First-principles data

crystal & space group & method & result \\
\hline
tetragonal O3SnTi & No. 99 & r²SCAN+rVV10 & magnetic moment per atom 0.00 μB/atom \\
K2Cd(N3)4 & I-4 & r2SCAN & formation energy from the elements 0.13 eV atom⁻¹ \\
monoclinic Y(CO3)(OH)·H2O & No. 4 & r²SCAN+rVV10 & mean atomic volume 9.6 Å^3/atom \\
monoclinic CCa2N2Te & No. 12 & r²SCAN+rVV10 & magnetic moment per atom 0.00 μB/atom \\